DFT results

harmonic transition-state theory on RPBE//rev-vdW-DF2 predicts that the reaction Mo(NH2)F* → Mo(NH)F* + H* on Mo/N-terminated β-Mo2N(001) (remark: the program warned about an electronic state) has a log10 of the rate constant of the forward reaction in s⁻¹ at 200 °C of 2.6, a log10 of the rate constant of the forward reaction in s⁻¹ at 300 °C of 4.5, a log10 of the rate constant of the forward reaction in s⁻¹ at 400 °C of 5.8 and a log10 of the reverse rate coefficient in s⁻¹ per surface site at 300 °C, for unit coverages of the reacting species of 1.4.
harmonic transition-state theory on r²SCAN+rVV10//rev-vdW-DF2 gives the reaction TiCpCl3* + Al* → TiCpCl2* + AlCl* on Al-terminated γ-TiAl(110) (remark: the same calculation in rev-vdW-DF2 missed its lab check on barriers; the energy of spin polarization is rev-vdW-DF2's; the slab's lower magnetic state isn't used) a common logarithm of the rate constant of the forward reaction in s⁻¹ per site, at 200 °C and unit coverages of 10.1, a common logarithm of the rate constant of the forward reaction in s⁻¹ per site, at 300 °C and unit coverages of 10.5, a common logarithm of the rate constant of the forward reaction in s⁻¹ per site, at 400 °C and unit coverages of 10.8 and a log10 of the reverse rate coefficient in s⁻¹ per surface site at 300 °C, for unit coverages of the reacting species of -5.3.
harmonic transition-state theory on optB88-vdW//rev-vdW-DF2 predicts that CH2C(CH)CH2O* + O* -> CH2C(C)CH2O* + OH* on Ru (10-15) (remark: the same calculation in rev-vdW-DF2 missed its lab check on barriers) has a common logarithm of the rate constant of the forward reaction in s⁻¹ per site, at 200 °C and unit coverages of 1.5, a common logarithm of the rate constant of the forward reaction in s⁻¹ per site, at 300 °C and unit coverages of 3.5, a common logarithm of the rate constant of the forward reaction in s⁻¹ per site, at 400 °C and unit coverages of 5.0 and a log10 of the reverse rate coefficient in s⁻¹ per surface site at 300 °C, for unit coverages of the reacting species of 0.0.
harmonic transition-state theory on r²SCAN+rVV10//rev-vdW-DF2 predicts that CH3CH2OH* + Cl* -> CH3CH2O* + HCl* on Mo (110) (remark: the same calculation in rev-vdW-DF2 missed its lab check on barriers) has a common logarithm of the rate constant of the forward reaction in s⁻¹ per site, at 200 °C and unit coverages of 0.1, a common logarithm of the rate constant of the forward reaction in s⁻¹ per site, at 300 °C and unit coverages of 2.4, a common logarithm of the rate constant of the forward reaction in s⁻¹ per site, at 400 °C and unit coverages of 4.1 and a log10 of the reverse rate coefficient in s⁻¹ per surface site at 300 °C, for unit coverages of the reacting species of 8.6.
harmonic transition-state theory on r²SCAN+rVV10//rev-vdW-DF2 predicts that the reaction Ti(N(CH3)2)Cl2* → Ti(N(CH3)2)Cl* + Cl* on Si-terminated C54-TiSi2(111) (remark: the same calculation in rev-vdW-DF2 missed its lab check on barriers) has a log10 of the rate constant of the forward reaction in s⁻¹ at 200 °C of 7.0, a log10 of the rate constant of the forward reaction in s⁻¹ at 300 °C of 7.9, a log10 of the rate constant of the forward reaction in s⁻¹ at 400 °C of 8.5 and a log10 of the reverse rate coefficient in s⁻¹ per surface site at 300 °C, for unit coverages of the reacting species of 10.5.
harmonic transition-state theory on RPBE//rev-vdW-DF2 predicts that IrF* → Ir* + F* on B-precovered Ir(211) (16.4 B/nm²) (supercell area of 1.09 nm²) (remark: the saddle has no imaginary mode on a rigid slab; the surface itself rearranges) has a log10 of the rate constant of the forward reaction in s⁻¹ at 200 °C of 3.8, a log10 of the rate constant of the forward reaction in s⁻¹ at 300 °C of 5.2 and a log10 of the rate constant of the forward reaction in s⁻¹ at 400 °C of 6.2.
harmonic transition-state theory on r²SCAN+rVV10//rev-vdW-DF2 predicts that the reaction CH3CHCHC* → CH2CHCHC* + H* on Al/Ir-terminated IrAl(110) (remark: the same calculation in rev-vdW-DF2 missed its lab check on barriers) has a log10 of the rate constant of the forward reaction in s⁻¹ at 200 °C of 7.2, a log10 of the rate constant of the forward reaction in s⁻¹ at 300 °C of 8.3, a log10 of the rate constant of the forward reaction in s⁻¹ at 400 °C of 9.0 and a log10 of the reverse rate coefficient in s⁻¹ per surface site at 300 °C, for unit coverages of the reacting species of 3.0.
harmonic transition-state theory on RPBE//rev-vdW-DF2 predicts that CH2NH2 dissociation into CH2 and NH2 on the Si-terminated (011) surface of IrSi (lattice axes b < a < c) has a log10 of the rate constant of the forward reaction in s⁻¹ at 200 °C of 6.9, a log10 of the rate constant of the forward reaction in s⁻¹ at 300 °C of 8.0, a log10 of the rate constant of the forward reaction in s⁻¹ at 400 °C of 8.9 and a log10 of the reverse rate coefficient in s⁻¹ per surface site at 300 °C, for unit coverages of the reacting species of 1.7.
harmonic transition-state theory on rev-vdW-DF2 predicts that the reaction MoF2* → MoF* + F* on Si-terminated Mo3Si(110) (remark: this method missed its lab check on barriers) has a log10 of the rate constant of the forward reaction in s⁻¹ at 200 °C of 11.7, a log10 of the rate constant of the forward reaction in s⁻¹ at 300 °C of 11.8, a log10 of the rate constant of the forward reaction in s⁻¹ at 400 °C of 11.9 and a log10 of the reverse rate coefficient in s⁻¹ per surface site at 300 °C, for unit coverages of the reacting species of 7.5.
harmonic transition-state theory on optB88-vdW//rev-vdW-DF2 predicts that CH3CHC(O)CHCHCHCH* + O* -> CH2CHC(O)CHCHCHCH* + OH* on Ni (111) (remark: the same calculation in rev-vdW-DF2 missed its lab check on barriers; close to its periodic image, so may depend on the cell's size) has a common logarithm of the rate constant of the forward reaction in s⁻¹ per site, at 200 °C and unit coverages of 1.8, a common logarithm of the rate constant of the forward reaction in s⁻¹ per site, at 300 °C and unit coverages of 3.7, a common logarithm of the rate constant of the forward reaction in s⁻¹ per site, at 400 °C and unit coverages of 5.1 and a log10 of the reverse rate coefficient in s⁻¹ per surface site at 300 °C, for unit coverages of the reacting species of 3.6.
harmonic transition-state theory on optB88-vdW//rev-vdW-DF2 gives the reaction CH3NCHO* + O* → CH3NCO* + OH* on Cu(111) (remark: the same calculation in rev-vdW-DF2 missed its lab check on barriers) a common logarithm of the rate constant of the forward reaction in s⁻¹ per site, at 200 °C and unit coverages of -2.3, a common logarithm of the rate constant of the forward reaction in s⁻¹ per site, at 300 °C and unit coverages of 0.5, a common logarithm of the rate constant of the forward reaction in s⁻¹ per site, at 400 °C and unit coverages of 2.4 and a log10 of the reverse rate coefficient in s⁻¹ per surface site at 300 °C, for unit coverages of the reacting species of 2.5.
harmonic transition-state theory on r²SCAN+rVV10//rev-vdW-DF2 predicts that the NiSi(111) surface step SiCH3(a) → CH3(a) + Si(a) (Ni/Si-terminated face) (remark: the same calculation in rev-vdW-DF2 missed its lab check on barriers) has a log10 of the rate constant of the forward reaction in s⁻¹ at 200 °C of 0.4, a log10 of the rate constant of the forward reaction in s⁻¹ at 300 °C of 2.5, a log10 of the rate constant of the forward reaction in s⁻¹ at 400 °C of 3.9 and a log10 of the reverse rate coefficient in s⁻¹ per surface site at 300 °C, for unit coverages of the reacting species of -0.4.
harmonic transition-state theory on r²SCAN+rVV10//rev-vdW-DF2 gives the reaction Rh(Me-amd)(CO)2* → Rh(Me-amd)(CO)* + CO* on Si-terminated MnP-type RhSi(011) (axes b < a < c) (Me-amd: N,N'-dimethylacetamidinate) (remark: the same calculation in rev-vdW-DF2 missed its lab check on barriers; the saddle has no imaginary mode on a rigid slab) a log10 of the rate constant of the forward reaction in s⁻¹ at 200 °C of 3.6, a log10 of the rate constant of the forward reaction in s⁻¹ at 300 °C of 5.2, a log10 of the rate constant of the forward reaction in s⁻¹ at 400 °C of 6.4, a log10 of the reverse rate coefficient in s⁻¹ per surface site at 300 °C, for unit coverages of the reacting species of 4.0 and a log10 of the probability of reaction per surface impingement from the gas at 300 °C of 0.0.
harmonic transition-state theory on RPBE//rev-vdW-DF2 gives the reaction Rh(EtCp)(cod)* + H* → Rh(cod)* + EtCpH* on Rh(111) (EtCpH: 1-ethylcyclopentadiene, cod: 1,5-cyclooctadiene) (remark: only an estimate, as no saddle converged; further bonds break past the saddle) a common logarithm of the rate constant of the forward reaction in s⁻¹ per site, at 200 °C and unit coverages of 4.6, a common logarithm of the rate constant of the forward reaction in s⁻¹ per site, at 300 °C and unit coverages of 5.9, a common logarithm of the rate constant of the forward reaction in s⁻¹ per site, at 400 °C and unit coverages of 6.9 and a log10 of the reverse rate coefficient in s⁻¹ per surface site at 300 °C, for unit coverages of the reacting species of -0.5.
harmonic transition-state theory on r²SCAN+rVV10//rev-vdW-DF2 predicts that the reaction Ni(CH2CHCH2)(Cp)* → Ni(CH2CHCH2)* + (Cp)* on Si-terminated NiSi2(111) (remark: the same calculation in rev-vdW-DF2 missed its lab check on barriers; DFT didn't follow the whole path) has a log10 of the rate constant of the forward reaction in s⁻¹ at 200 °C of 7.0, a log10 of the rate constant of the forward reaction in s⁻¹ at 300 °C of 8.1, a log10 of the rate constant of the forward reaction in s⁻¹ at 400 °C of 8.8, a log10 of the reverse rate coefficient in s⁻¹ per surface site at 300 °C, for unit coverages of the reacting species of -3.7 and a log10 of the probability of reaction per surface impingement from the gas at 300 °C of 0.0.
harmonic transition-state theory on optB88-vdW//rev-vdW-DF2 predicts that *SiHI2 → *SiHI + *I on the Co/Si-terminated CoSi(100) facet (remark: the same calculation in rev-vdW-DF2 missed its lab check on barriers) has a log10 of the rate constant of the forward reaction in s⁻¹ at 200 °C of 12.1, a log10 of the rate constant of the forward reaction in s⁻¹ at 300 °C of 12.2 and a log10 of the rate constant of the forward reaction in s⁻¹ at 400 °C of 12.3.
harmonic transition-state theory on RPBE//rev-vdW-DF2 predicts that scission of surface-bound Al(C2H5)Br2 into surface-bound AlBr2 and C2H5 on the Al/Sc termination of Al3Sc(111) has a log10 of the rate constant of the forward reaction in s⁻¹ at 200 °C of 1.1, a log10 of the rate constant of the forward reaction in s⁻¹ at 300 °C of 2.9, a log10 of the rate constant of the forward reaction in s⁻¹ at 400 °C of 4.3, a log10 of the reverse rate coefficient in s⁻¹ per surface site at 300 °C, for unit coverages of the reacting species of 6.5 and a log10 of the probability of reaction per surface impingement from the gas at 300 °C of -7.0.
harmonic transition-state theory on rev-vdW-DF2 predicts that Si3H8* + Cl* → SiH3SiH2SiH2* + HCl* on the Si-terminated (10-11) surface of hexagonal MoSi2 (remark: this method missed its lab check on barriers; a lower path, on which other bonds change too, may exist) has a common logarithm of the rate constant of the forward reaction in s⁻¹ per site, at 200 °C and unit coverages of -4.9, a common logarithm of the rate constant of the forward reaction in s⁻¹ per site, at 300 °C and unit coverages of -1.9 and a common logarithm of the rate constant of the forward reaction in s⁻¹ per site, at 400 °C and unit coverages of 0.2.
harmonic transition-state theory on optB88-vdW//rev-vdW-DF2 predicts that the surface reaction Al(CH3CH(CH2)CH3)3Cl(ads) → Al(CH3CH(CH2)CH3)3(ads) + Cl(ads) on Al3Ta(110) with Al termination (remark: the same calculation in rev-vdW-DF2 missed its lab check on barriers) has a log10 of the rate constant of the forward reaction in s⁻¹ at 200 °C of 8.1, a log10 of the rate constant of the forward reaction in s⁻¹ at 300 °C of 9.0, a log10 of the rate constant of the forward reaction in s⁻¹ at 400 °C of 9.7 and a log10 of the reverse rate coefficient in s⁻¹ per surface site at 300 °C, for unit coverages of the reacting species of 11.9.
harmonic transition-state theory on optB88-vdW//rev-vdW-DF2 gives the reaction Al(C2H5)2(dmap)* → Al(C2H5)2* + dmap* on Al/Ni-terminated NiAl(110) (dmap: 1-dimethylamino-2-propoxide) (remark: the same calculation in rev-vdW-DF2 missed its lab check on barriers) a log10 of the rate constant of the forward reaction in s⁻¹ at 200 °C of 4.5, a log10 of the rate constant of the forward reaction in s⁻¹ at 300 °C of 6.0, a log10 of the rate constant of the forward reaction in s⁻¹ at 400 °C of 7.1, a log10 of the reverse rate coefficient in s⁻¹ per surface site at 300 °C, for unit coverages of the reacting species of 8.9 and a log10 of the probability of reaction per surface impingement from the gas at 300 °C of 0.0.
harmonic transition-state theory on r²SCAN+rVV10//rev-vdW-DF2 gives Ta–ligand bond scission (Ta((CH3)3CNH)(NH)* → Ta(NH)* + (CH3)3CNH*) on the N termination of ε-TaN(10-11) (remark: the same calculation in rev-vdW-DF2 missed its lab check on barriers) a log10 of the rate constant of the forward reaction in s⁻¹ at 200 °C of 4.2, a log10 of the rate constant of the forward reaction in s⁻¹ at 300 °C of 5.7, a log10 of the rate constant of the forward reaction in s⁻¹ at 400 °C of 6.8 and a log10 of the reverse rate coefficient in s⁻¹ per surface site at 300 °C, for unit coverages of the reacting species of 6.2.
harmonic transition-state theory on r²SCAN+rVV10//rev-vdW-DF2 gives AlHBr2* → AlBr2* + H* on the Al-terminated Al3Ti(110) surface (remark: the same calculation in rev-vdW-DF2 missed its lab check on barriers) a log10 of the rate constant of the forward reaction in s⁻¹ at 200 °C of 9.2, a log10 of the rate constant of the forward reaction in s⁻¹ at 300 °C of 10.0, a log10 of the rate constant of the forward reaction in s⁻¹ at 400 °C of 10.5, a log10 of the reverse rate coefficient in s⁻¹ per surface site at 300 °C, for unit coverages of the reacting species of 10.0 and a log10 of the probability of reaction per surface impingement from the gas at 300 °C of 0.0.
harmonic transition-state theory on optB88-vdW//rev-vdW-DF2 predicts that TiNCl2* + H* -> TiNCl* + HCl* on N/Ti-terminated TiN (100) (remark: the same calculation in rev-vdW-DF2 missed its lab check on barriers; freeing the products takes more than this barrier; only an estimate, as no saddle converged; a reactant or product has no intact minimum) has a common logarithm of the rate constant of the forward reaction in s⁻¹ per site, at 200 °C and unit coverages of -12.6, a common logarithm of the rate constant of the forward reaction in s⁻¹ per site, at 300 °C and unit coverages of -7.8 and a common logarithm of the rate constant of the forward reaction in s⁻¹ per site, at 400 °C and unit coverages of -4.5.